compound & case & method & remark & result \\
\hline
polar orthorhombic (Pca21) HfO2 with Y on 6.25% of the cation sites and compensating vacancies on 1.56% of the O sites & (001) film at +1% biaxial strain, one quasi-random Hf30Y2O63 cell, single domain, axis 1 the long one and 3 along the polarization as counted from fluorite & r²SCAN+rVV10 & not checked against measurements & elastic stiffness constant C11 338 GPa; elastic stiffness constant C22 387 GPa; elastic stiffness constant C33 375 GPa; elastic stiffness constant C23 121 GPa; elastic stiffness constant C13 100 GPa; elastic stiffness constant C12 123 GPa \\
4H-SiC(0001), with one H on each top Si atom, after adsorbing 3.1 HCl per nm² & 0.98 nm² cell & r²SCAN+rVV10 & a rebuilt layer, which a real surface needn't reach; from a provisional projection; on the hexagonally stacked one of this polytype's two terraces & mean ICOHP in the starting surface of the silicon–carbon back bonds that remain intact, surface Si subsequently bonded to 1 added Cl -7.02 eV; post-modification mean ICOHP of surviving back bonds to C at surface Si bonded to 1 added Cl -7.27 eV \\
gas-phase ion-pair formation e⁻ + Me2SO → CH3S(O)CH2⁺ (rearranged) + H⁻ + e⁻ & parent molecule: dimethyl sulfoxide & B2GP-PLYP-D3(BJ)//ωB97X-D3(BJ) & not checked against measurements & thermodynamic threshold energy at 0 K 10.95 eV \\
Ir adatom on the (311) surface of fcc Ir & ideal cut & PBEsol & not checked against measurements & formation energy with respect to the bulk 0.60 eV \\
amorphous FeSi2 (a-FeSi2) & melt-quenched, begun with parallel moments & PBEsol & a learned potential made the glass & characteristic distance from Fe to its nearest Fe neighbour 2.70 angstrom; Fe-to-closest-Si separation (typ.) 2.23 angstrom; characteristic distance from Si to its nearest Si neighbour 2.45 angstrom \\
[HfF7]³⁻(aq) & capped trigonal prismatic, singlet & B3LYP-D4/C-PCM with no outer waters & - & zero-point vibrational energy 29.6 kJ mol⁻¹; harmonic frequency of the symmetric hafnium–ligand stretching mode 497 1/cm; coordination number of the Hf center 7 \\
splitting of SiHN(CH3)2* into N(CH3)2* and SiH* on the Mo3Si(110) surface with silicon as the outermost layer & - & harmonic transition-state theory on r²SCAN+rVV10//rev-vdW-DF2 & the same calculation in rev-vdW-DF2 missed its lab check on barriers & 200 °C forward rate constant, log10(k/s⁻¹) 9.1; 300 °C forward rate constant, log10(k/s⁻¹) 10.0; 400 °C forward rate constant, log10(k/s⁻¹) 10.6; log10 of the reverse rate coefficient in s⁻¹ per surface site at 300 °C, for unit coverages of the reacting species 10.5 \\
amorphous In-Ga-Zn oxide (In:Ga:Zn = 3:1:1) & O atom (bonded to 2 In and 1 Zn; 3.71 Å from the defect) at an O vacancy holding one H (charge +1; as H on metal; the missing O was bonded to 2 In and 1 Zn; nearest metals In at 1.9 Å, In at 2.2 Å, Zn at 3.0 Å, Ga at 3.2 Å and In at 3.7 Å) & HSE06 on r²SCAN geometries & such values missed their lab check; a learned potential made the glass; includes a lasting rearrangement of the glass & ¹⁷O NMR quadrupolar coupling parameter C_Q 4.63 MHz \\
Ti(NH3)I3 adsorbed on N/Ti-terminated TiN(100) & - & r²SCAN+rVV10//rev-vdW-DF2 & the same calculation in rev-vdW-DF2 missed its lab check & formation energy relative to Ti(s), HI(g), NH3(g) and H2(g) -7.91 eV \\
gas-phase reaction Zn(acac)2(OH2) → Zn(acac)2 + H2O & acac: acetylacetonato & PBE0-D3(BJ) & a ligand is only loosely held & d_reactant(Zn-O), leaving ligand 3.646 angstrom; total Wiberg-Mayer bond order to the leaving ligand 0.00; QTAIM charge of the leaving ligand in the reactant -0.02 e; electronic bond dissociation energy without fragment relaxation 32 kJ mol⁻¹ \\
amorphous Si3N4 surface with 4.3 NH2 nm⁻² and 4.3 NH nm⁻² & reaction [C6H4N3]* + HfCp(NMe2)3 → NMe2* + [C6H4N3]Hf(C5H5)(NMe2)2 (HfCp(NMe2)3 = (cyclopentadienyl)tris(dimethylamido)hafnium) at a full inhibitor layer of benzotriazole (bound by benzotriazole + NH2* → C6H4N3* + NH3; 3.4 per nm²), 1.16 nm² cell, gas at 10 Pa & transition-state theory on r²SCAN+rVV10 & not checked against measurements; from a constrained structure, not a true saddle; its edge-sharing tetrahedra may be unusually reactive; one patch of a glass that a learned potential made; the slab has a lower form; with estimated vibrations & Arrhenius activation energy referenced to the adsorbed state at 250 °C 5.00 eV; log₁₀ of the Arrhenius prefactor for the surface reaction starting from the adsorbed state, in s⁻¹, at 250 °C 11.0; lg(k/s⁻¹) for the reaction starting from the adsorbed state, 250 °C -37.2; log10 of the reactive sticking probability at 250 °C -50.2 \\
Ge(111), with one Cl on each top Ge atom & etch step (*Ge)3GeCl + H2O(g) → (*Ge)3Ge(OH) + HCl(g) (H2O replacing Cl), 1.25 nm² cell & r²SCAN+rVV10 & so low a frequency is only rough & lower limit of the transition-state imaginary vibrational frequency 112 1/cm \\